First-principles data

rhombohedral Na2CoGaO4 (sodium cobalt gallium oxide) [R-3m, #166] / r²SCAN+U / crystal density: 5.09 g/cm³ / E_compound − E_competing phases: 14 meV/atom
Rb3AuBr2 [I4/mmm] / HSE06 / calculated band-gap energy: 3.46 eV
Ti3Cu [Pm-3m] / r²SCAN / G-modulus: 29 GPa / modulus of elasticity: 82 GPa
tetragonal Hg7F12 (mercury fluoride) [P4/mmm, #123] / r²SCAN / cell volume per atom: 15.2 Å3/atom
orthorhombic praseodymium metaphosphate [C2221, #20] / r²SCAN0 (remark: 4f moments left out) / magnetic moment: 0.00 Bohr magnetons per atom
orthorhombic Cs2EuMg2Te4 (cesium europium magnesium telluride) [Ima2, #46] / PBE / cell volume per atom: 42.8 Å3/atom
MnOF2 [P4/mbm] / r²SCAN+U / magnetic moment: 0.75 Bohr magnetons per atom
Rh3Tl2S2 [R-3m] / r²SCAN+rVV10 / cell volume per atom: 18.4 Å3/atom